Q: What does r2SCAN give for Ga_Rh at the (111) intrinsic stacking fault in elemental rhodium (#225)?
A: The Bader charge of Ga (on the site nearest the fault plane) is 0.68 e, the distance from Ga to its nearest atom (on the site nearest the fault plane) is 2.683 Å, the Bader charge of Ga (far from the fault) is 0.68 e, the distance from Ga to its nearest atom (far from the fault) is 2.682 Å and the relaxation volume (far from the fault) is 0.2 Å³.